Simulation summary

| Formula | Space group | Method | Electronic DOS in a window of about ±0.4 eV centered on the Fermi energy [states/eV per atom] |
|---|---|---|---|
| Mg15CuPb8 | F-43m | PBEsol | 0.172 |